crystal, system, theory, remark, Em into a neighbouring V_Mo [eV]
Li atom occupying an Mo site in amorphous MoN, "sample mean, one value per site", PBEsol on r2SCAN geometries, not checked against measurements; a learned potential made the glass; other atoms move most in some hops; only 2 sites gave a value; sites were chosen for an easy hop of the host's atom, 0.52